DFT results

We ran r²SCAN on HSE06 geometries on a Se$_\text{O}$ center in ZnO (charge +1, spin 1/2, about C1 symmetry, nucleus: Zn with 3 O at 1.93 to 1.95 Å and 1 Se at 2.39 Å, 2.39 Å from the atom with the most spin) and found that its eQV_zz/h (⁶⁷Zn) is 27.8 MHz and its site spin magnetisation (Voronoi-cell integration) is 0.026 electrons.